Calculated properties

ordered Zr0.5Ti0.5CoNiZn [P-4m2, #115] was studied in SevenNet-0 (machine-learned potential) (remark: doubtful: the cell and its end members may not have kept one structure), where its enthalpy of mixing ΔH_mix from the I-4m2 end members TiCoNiZn and ZrCoNiZn equals -4.023 meV atom⁻¹.